Calculated properties

| crystal | space group | case | theory | highest phonon frequency at q = 0 for the cell used in the calculation [cm⁻¹] |
|---|---|---|---|---|
| orthorhombic AgBTeSe | I2₁2₁2₁ | - | PBEsol | 565.7 |
| tetragonal AgPd₂V | I4/mmm | on the lattice of VPd2Cu | PET-OMat-S (machine-learned potential) | 272.4 |